crystal; symmetry; case; method; remark; result
Ag-Au compound Ag8Au3; #12; -; r2SCAN; -; formation energy -0.06 eV/atom
indium aluminum nitride InAl3N4; #8; -; PBEsol, with the gap widened to HSE06's; -; "electronic permittivity with the gap widened to HSE06's 4.6; static permittivity with the gap widened to HSE06's 8.8"
LiPF6·3H2O; P63mc; -; r²SCAN+rVV10; -; volume 8.9 Å³/atom
ZrSeS2; #11; -; r²SCAN+rVV10; -; theoretical least direct gap 0.93 eV
MgAg2Cd; Fm-3m; (331) surface; r2SCAN; perhaps lowered by a distortion; surface energy 0.97 J/m2
magnesium cadmium selenide MgCd2Se3; #44; -; TASK; -; theoretical excess of the least direct gap over the band gap in TASK 0.00 eV
BaCd4Ge2; Cmmm; -; r2SCAN; -; volume 24.0 Å³/atom
strontium copper tellurate; #87; -; the spin-polarised Bethe-Salpeter equation (on G0W0's levels from HSE06); -; energy of the lowest d-d exciton by the Bethe-Salpeter equation 1.17 eV